revPBE0+SOC run on Lu2BiSbO8 (C2) (remark: doubtful) finished: ΔE_mix vs. C2/c LuBiO4 and C2/c LuSbO4 = 9.377 meV/atom